{"compound": "the reaction NO* → N* + O* on N-terminated ε-TaN(10-11)", "method": "RPBE//rev-vdW-DF2", "remark": "not checked against measurements", "reaction energy (each species adsorbed separately) [eV]": -2.83}
{"compound": "SiH(NMe2)3 adsorbed on Ge(100)-(2×1), with one Cl on each dimer atom", "system": "associative (non-dissociative) adsorption at 0.78 nm⁻²", "method": "r2SCAN+rVV10", "remark": "not checked against measurements; the gap nearly closes, so it's sensitive to the cell and method", "adsorption energy (negative if bound) [eV]": -0.51}